Calculated properties

RPBE//rev-vdW-DF2 gives Al(C2H5)I* → Al(C2H5)* + I* on Al/Cu-terminated θ-CuAl2(101) (remark: this method puts whole depositions too far uphill) a surface reaction energy ΔE, each adsorbate in its own cell of -0.20 eV.
r²SCAN molecular dynamics gives one impact of a neutral 25 eV He atom on bare (100) face of W (θ = 0° from the surface normal, impact parameters b1 = 1.21 Å and b2 = 1.58 Å (both top-layer W), T_slab = 0 K, depth = 0 at the topmost host atom, negative above) (remark: one trajectory, not a mean) a potential energy gained by the system at time 0.4 fs of 0.05 eV, a potential energy gained by the system at time 2.3 fs of 0.19 eV, a potential energy gained by the system at time 4.1 fs of 0.56 eV, a potential energy gained by the system at time 6 fs of 1.63 eV, a potential energy gained by the system at time 8 fs of 5.94 eV and a potential energy gained by the system at time 10.3 fs of 9.85 eV.
r²SCAN on r²SCAN+rVV10 geometries predicts that Mo-site-doped 2H-MoS2 (P63/mmc) with an atomic ratio Tc/(Mo + Tc) of 4.17% (7.7×10²⁰ cm⁻³) (bulk layered, fixed cell of the undoped crystal (r2SCAN+rVV10), periodic neutral dopants, C2v site, SOC excluded) (remark: not checked against measurements; another form is close in energy, and other methods may prefer it) has a spin magnetic moment per dopant atom of 0.99 μ_B, a Tc magnetic moment of 0.46 μ_B and a moment carried by the atoms neighbouring technetium of 0.09 μ_B.
detailed balance with unit sticking on r²SCAN+rVV10//rev-vdW-DF2 gives adsorbed CH2CHCCH on Al-terminated NiAl(100) (remark: the same calculation in rev-vdW-DF2 missed its lab check on binding energies) a log₁₀ of the desorption rate coefficient in s⁻¹ at 200 °C of -23.9, a log₁₀ of the desorption rate coefficient in s⁻¹ at 300 °C of -16.4 and a log₁₀ of the desorption rate coefficient in s⁻¹ at 400 °C of -11.1.
rev-vdW-DF2 gives Al(CH3)2 adsorbed on Al-terminated RuAl(100) precovered with 11.2 CO per nm² (1.07 nm² cell) (remark: the layer rearranges into a higher form than its reference, and a lower one may exist; an adsorbed state may be short-lived) a minimum Al-Al bond length between adsorbate and surface of 3.16 angstrom, a largest Al-C bond length inside the adsorbate of 1.97 angstrom and a largest C-H bond length inside the adsorbate of 1.10 angstrom.
r2SCAN gives an O atom (bonded to 1 In and 2 Ga at 1.82 to 2.25 Å) in amorphous In-Ga-Zn oxide (In:Ga:Zn = 2:3:1) (defect-free, quenched sample 3) (remark: such values missed their lab check; a learned potential made the glass) a ¹⁷O quadrupole coupling constant (C_Q) of 5.51 MHz and a ηQ of 0.51.
harmonic transition-state theory on rev-vdW-DF2 gives SiF4* dissociation to SiF3* + F* on the CoSi2(110) surface exposing both Co and Si (remark: this method missed its lab check on barriers) a log10 kf(200 °C) in s⁻¹ of 2.6, a log10 kf(300 °C) in s⁻¹ of 4.2, a log10 kf(400 °C) in s⁻¹ of 5.3, a base-10 logarithm of the per-site reverse rate constant in s⁻¹ at 300 °C and unit coverages of 0.8 and a log₁₀ of the surface reaction probability per collision from the gas phase at 300 °C of -9.0.
LAK on r²SCAN geometries gives a Zn atom (bonded to 5 O; to 4 O without the defect; 3.83 Å from the defect) at an O vacancy (charge +2; the missing O was bonded to 2 In and 2 Zn; nearest metals Zn at 2.3 Å, Zn at 2.4 Å, In at 2.4 Å, In at 2.7 Å and Zn at 2.9 Å) in amorphous indium-zinc oxide (1:5 In:Zn) (remark: such values missed their lab check; a learned potential made the glass) a ⁶⁷Zn NMR quadrupolar coupling parameter C_Q of 22.1 MHz.